DFT results

Calculations on S substituting for Te (next to 2 Cd and 2 Mg) in MgCd3Te4 (Amm2) (1 in 16) with GGA-PBEsol yield a substitutional energy of -0.64 eV.